Formula & Theory & Shortest O–Rh bond length between adsorbate and surface [Å] & Shortest C–Rh bond length between adsorbate and surface [Å] & d_O–C of the adsorbed species [Å] & d_C–F of the adsorbed species [Å] \\
\hline
CFO adsorbed on the Rh (211) facet & rev-vdW-DF2 & 2.15 & 1.95 & 1.24 & 1.35 \\